Q: What does r2SCAN+U+rVV10 give for GaV3O9 [No. 15]?
A: The net magnetization is 0.00 μB/atom.